Computed values

Compound & Symmetry & Case & Method & DOS near EF (about ±0.2 eV) [states/eV per atom] \\
\hline
NiAuCu₂In₂ (11-20) surface & P3m1, #156 & t_film = 6.6 Å & r2SCAN & 0.385 \\